Calculated properties

Ca1 In3 Na1 P4 [P-43m], at the lattice parameters of NaSrIn3P4 by DFT-PBE → lowest optical phonon frequency at Γ (imaginary shown as negative) 66.34 1/cm